{"compound": "orthorhombic Al3BN4", "space_group": "Cmc21", "system": "point defect Ge_{B}, site fraction 1/8", "method": "PBEsol", "remark": "doubtful: it includes the strain energy of another functional's geometry", "substitution energy E_sub [eV]": 3.1}
{"compound": "ScAlN2", "space_group": "R-3m", "system": "Si substituting for Al, 1 in 8", "method": "MACE-MPA-0+D3(BJ) (machine-learned potential)", "substitution energy E_sub [eV]": 1.0}
{"compound": "TaMoSe4", "space_group": "P-6m2", "system": "Cl substituting for Se (next to 3 Ta), 1 in 16", "method": "vdW-DF-C09", "remark": "doubtful: it includes the strain energy of another functional's geometry", "substitution energy E_sub [eV]": -1.3}
{"compound": "B2 SiCo", "system": "point defect Pt_{Co}, site fraction 1/16", "method": "PBEsol", "remark": "doubtful: it includes the strain energy of another functional's geometry", "substitution energy E_sub [eV]": 1.3}